{"formula": "(101) surface of α-cristobalite SiO₂ with 4.9 Q³ silanols/nm²", "case": "band of the bend of CH bonded to two C and Hf (mixed with the rock of CH3 bonded to N; the 2nd highest in wavenumber of 5 such; 2 modes per cell) at the reacting site before the step O-Hf(C5H5)(NMe2)2* → O-HfH(C5H5)(NMe2)* + MeN=CH2 (earlier: HfCp(NMe2)3 binds at O-H and loses NMe2 as HNMe2), cell area 1.6 nm²", "xc": "PBEsol", "remark": "not checked against measurements", "IR intensity per cell from the dynamic dipole normal to the surface [km/mol]": 0.8}
{"formula": "Si(001)-(2×1) slab with the remaining surface sites passivated by hydrogen", "case": "band of the antisymmetric deformation of CH3 bonded to Si (2 modes per cell) at the reacting site after the step SiH3CH3(g) → SiH2CH3* + H* (at the two atoms of one dimer (bare Ge and bare Ge)), cell area 2.4 nm²", "xc": "r²SCAN+rVV10", "remark": "not checked against measurements; this method's intensities are noisy on Si and Ge, and weak ones by twofold or more; the product may have lower forms", "IR intensity per cell from the dynamic dipole normal to the surface [km/mol]": 11}